Simulation summary

r2SCAN predicts that Be8OsMg7Si16P32 (P1, no. 1) has a net magnetic moment μ of 0.0 Bohr magnetons per atom.
r2SCAN+rVV10 predicts that Sc2GaTe (P63/mmc) has a net magnetic moment μ of 0.0 Bohr magnetons per atom.
r2SCAN predicts that TiTbPH (P4/nmm, no. 129) (remark: 4f moments left out; the magnetic order is undecided) has a net magnetic moment μ of 0.0 Bohr magnetons per atom.
r2SCAN+rVV10 gives ZnPtCa (Pnma, no. 62) a net magnetic moment μ of 0.0 Bohr magnetons per atom.
r2SCAN+U+rVV10 gives VSnO4 (Cmmm, no. 65) a net magnetic moment μ of 0.2 Bohr magnetons per atom.
r2SCAN+rVV10 predicts that Al3MnTa2 (P63/mmc, no. 194) has a net magnetic moment μ of 0.0 Bohr magnetons per atom.
r2SCAN+rVV10 predicts that full-Heusler BiTlLi2 has a net magnetic moment μ of 0.0 Bohr magnetons per atom.
HSE06 predicts that Ba7SrGe8O24 (P1) has a net magnetic moment μ of 0.0 Bohr magnetons per atom.
r2SCAN gives AlMg2CuSe4 (I-4, no. 82) a net magnetic moment μ of 0.0 Bohr magnetons per atom.
HSE06 predicts that NbAlO4 (Pm, no. 6) has a net magnetic moment μ of 0.0 Bohr magnetons per atom.
r2SCAN predicts that Mg3BeTe4 (P-43m) has a net magnetic moment μ of 0.0 Bohr magnetons per atom.
r2SCAN predicts that Zn2TeO5 (C2/c, no. 15) has a net magnetic moment μ of 0.0 Bohr magnetons per atom.